Computed values

Q: What does r2SCAN give for Mg3H21B5 [Cc]?
A: The D_calc is 0.81 g/cc, the E_hull (compound itself excluded from the hull) is 9 meV per atom and the cohesive energy of the solid is 3.18 eV/atom.

Q: What does r2SCAN give for Ga7Pd2Sc [I4/mmm] (no spin)?
A: The formation energy is -0.5 eV/atom.

Task: estimate the PBEsol+DMFT at 600 K with a fixed double counting, paramagnetic result for GaMn6LuGe5 [P-6m2] (double counting: fixed, kelvin: 600).
Answer: computed paramagnetic-phase band gap from dynamical mean-field theory 0.0 eV, largest persistent on-site moment along one axis in the paramagnetic DMFT solution 2.0 μB and largest DMFT instantaneous on-site magnetic moment (z component) 2.67 μB

Task: estimate the r2SCANh result for ZnSr2H6 [Fm-3m].
Answer: computed energy gap 2.4 eV

Task: estimate the r2SCAN result for Pt3Sn4 [P63/mmc].
Answer: D_calc 11.06 g/cc, cohesive energy of the solid 4.79 eV/atom and total density of states (TDOS) at E_F 0.30 per eV per atom

Q: What does r2SCAN+U+rVV10 give for Cs3Co2Cl7O4 [Cmm2]?
A: The formation energy is -1.3 eV/atom.

Task: estimate the r2SCAN+U result for Fe3F8·2H2O [C2/m] (remark: the magnetic order is undecided).
Answer: maximum magnetic moment on an individual atom 4.07 μB, μ_0M 0.25 T and magnetic energy difference ΔE = E_other − E_FM (lowest-energy other order) -76 meV per magnetic atom

Q: What does r2SCAN give for Li5PCl2 [R-3m]?
A: The formation energy is -1.3 eV/atom.